According to PBE, Fe5CoB6 [Amm2] (+1.2% biaxial strain in the (100) plane) has a N(E) within ~0.4 eV of EF of 0.740 states/eV per atom, a spin polarization near the Fermi level of -41.41 %, a largest local magnetic moment (spin contribution) of 1.549 Bohr magnetons and a mean in-plane stress (negative in compression) of 3.879 GPa.
At the PBEsol level, Ti3C2Ge [P63/mmc] (at 3 GPa) shows a N(E) within ~0.4 eV of EF of 0.300 states/eV per atom.
At the PBE level, HfNbAlC [No. 164] shows a N(E) within ~0.4 eV of EF of 0.355 states/eV per atom.
According to LDA, NaGe5 [No. 113] (+2% axial strain in the [110] direction) has a N(E) within ~0.4 eV of EF of 0.204 states/eV per atom and a uniaxial tensile stress (negative in compression) of 2.505 GPa.
At the PBE level, Ag3In5Sn3Sb [Amm2] shows a N(E) within ~0.4 eV of EF of 0.432 states/eV per atom.
At the optB88-vdW level, VZr7N8 [P-3m1] shows a N(E) within ~0.4 eV of EF of 0.355 states/eV per atom, a spin polarization near the Fermi level of 15.12 % and a largest local magnetic moment (spin contribution) of 1.594 Bohr magnetons.
According to PBE, Nb2TiVO8 [Cm] (-2.4% biaxial strain in the (001) plane, other dimensions held) has a N(E) within ~0.4 eV of EF of 0.350 states/eV per atom, a spin polarization near the Fermi level of 67.99 % and a largest local magnetic moment (spin contribution) of 1.550 Bohr magnetons.
At the LDA level, W3MoGeSi7 [No. 8] ((001)-plane biaxial strain: -1.2%) shows a N(E) within ~0.4 eV of EF of 0.133 states/eV per atom.
In experiments on MnSb (P63/mmc), the ordered moment is 3.3 μB (powder, for Mn, 293 K, form factor extrapolated to H = 0, neutron diffraction). At the PBEsol level, MnSb [Cmcm] shows a N(E) within ~0.4 eV of EF of 0.841 states/eV per atom and a largest local magnetic moment (spin contribution) of 2.567 Bohr magnetons.
According to PW91, Ti8CN7 [No. 65] has a N(E) within ~0.4 eV of EF of 0.398 states/eV per atom.
According to r2SCAN, Sc2GaBN4 [No. 44] has a N(E) within ~0.4 eV of EF of 0.102 states/eV per atom.
According to SCAN, HfNb2N3 [P4/mmm] has a N(E) within ~0.4 eV of EF of 0.439 states/eV per atom.
According to PBEsol+U, HfWTi2O8 [No. 35] has a N(E) within ~0.4 eV of EF of 0.248 states/eV per atom, a spin polarization near the Fermi level of 39.14 % and a largest local magnetic moment (spin contribution) of 0.691 Bohr magnetons.
At the LDA level, PdS2 [Pa-3] (on the lattice of PdSe2) shows a N(E) within ~0.4 eV of EF of 0.596 states/eV per atom, a c11 of 21.10 GPa, a c12 of 61.81 GPa and a c44 of 29.80 GPa.
At the PBE level, Li4CSe6O [No. 157] (lattice parameters set to Li4CS6O values) (remark: doubtful) shows a N(E) within ~0.4 eV of EF of 0.287 states/eV per atom.
According to vdW-DF-cx, Ga2NAs [Cm] (+1% biaxial strain in the (001) plane, other dimensions held) has a N(E) within ~0.4 eV of EF of 0.084 states/eV per atom, an energy relative to the unstrained structure of 2.213 meV atom⁻¹ and a mean in-plane stress (negative in compression) of 2.040 GPa.
At the LDA level, Nb6Zn7 [No. 166] ((0001)-plane biaxial strain: -1.5%) shows a N(E) within ~0.4 eV of EF of 0.638 states/eV per atom and a mean in-plane stress (negative in compression) of -5.277 GPa.
At the PBEsol level, TiMn6Al3As3 [No. 187] shows a N(E) within ~0.4 eV of EF of 0.703 states/eV per atom, a spin polarization near the Fermi level of 12.10 % and a largest local magnetic moment (spin contribution) of 1.987 Bohr magnetons.
According to PBE, TaMo7N8 [No. 156] has a N(E) within ~0.4 eV of EF of 0.445 states/eV per atom.
At the PBE level, TiPt3SSe7 [No. 6] shows a N(E) within ~0.4 eV of EF of 0.221 states/eV per atom.
At the r2SCAN+rVV10 level, Ru5Rh [P-3m1] (-1.2% biaxial strain in the (0001) plane) shows a N(E) within ~0.4 eV of EF of 0.846 states/eV per atom, an energy relative to the unstrained structure of 8.751 meV atom⁻¹ and a mean in-plane stress (negative in compression) of -8.760 GPa.
At the LDA+U level, CuIn2O4 [No. 227] (remark: doubtful: a missing or small moment may come from starting with too little spin, or none) shows a N(E) within ~0.4 eV of EF of 0.609 states/eV per atom.
According to r2SCAN, Nb3Al3C5 [No. 194] has a N(E) within ~0.4 eV of EF of 0.289 states/eV per atom.
According to r2SCAN, Ta3Mo2CrN6 [No. 12] has a N(E) within ~0.4 eV of EF of 0.355 states/eV per atom.
According to RPBE, ZrTiGe2Si2 [No. 3] ((001)-plane biaxial strain: +1%) has a N(E) within ~0.4 eV of EF of 0.377 states/eV per atom.
According to PBE, Hf3Nb3CrN7 [No. 8] ((010)-plane biaxial strain: -0.75%) has a N(E) within ~0.4 eV of EF of 0.311 states/eV per atom.
According to PBE, TaNbVN3 [Pm] (+2.4% biaxial strain in the (100) plane, other dimensions held) has a N(E) within ~0.4 eV of EF of 0.147 states/eV per atom, an energy relative to the unstrained structure of 27.83 meV atom⁻¹ and a mean in-plane stress (negative in compression) of 17.52 GPa.
At the PBE level, LaIr3 [R-3m] (+1.6% biaxial strain in the (0001) plane) (remark: doubtful: the average over energy may be far from the value at the Fermi level itself, and can even change the other way) shows a N(E) within ~0.4 eV of EF of 0.880 states/eV per atom.
At the r2SCAN level, elemental tin [No. 221] shows a N(E) within ~0.4 eV of EF of 0.533 states/eV per atom.
At the r2SCAN level, CuAlMo2S8 [No. 3] shows a N(E) within ~0.4 eV of EF of 0.501 states/eV per atom.
According to WC, BaSrAu10 [No. 191] (+1.6% axial strain in the [0001] direction) has a N(E) within ~0.4 eV of EF of 0.339 states/eV per atom.
At the optB88-vdW level, skutterudite LaRu4P12 ((001)-plane biaxial strain: -1.5%) shows a N(E) within ~0.4 eV of EF of 0.179 states/eV per atom, an energy relative to the unstrained structure of 7.429 meV atom⁻¹ and a mean in-plane stress (negative in compression) of -5.137 GPa.